First-principles data

With r2SCAN, we obtain for Co₈Fe (#139) (remark: the crystal is unstable) an exothermicity of reaction with solid S of 1.08 eV per S atom.
Calculations on Ga₂Co (#123) with r2SCAN yield an exothermicity of reaction with solid S of 1.32 eV per S atom and a mass of S taken up in step 1 relative to initial sample mass of 16.2 %.